crystal & space group & theory & mean interband ε2 from 800 to 2500 nm \\
\hline
Zr₆IrBi₂ & P-62m & DFT (r2SCAN) & 34 \\
YbFe₄Al₈ & I4/mmm & DFT (r2SCAN) & 35 \\
Ca₂PtGe₂ & C2/m & DFT (r2SCAN) & 16 \\
Ca₂Rh₃IrGe₄ & P-4m2 & DFT (r2SCAN) & 21 \\
Sc2MgAu4Sn & R-3m & DFT (r2SCAN) & 44 \\
CaLa₂GaN & P4/mmm & r²SCAN+rVV10 & 18 \\
Rh2GeSb & P21/m & DFT (r2SCAN) & 19 \\
Y2Ag2Si3 & Cmcm & DFT (r2SCAN) & 23 \\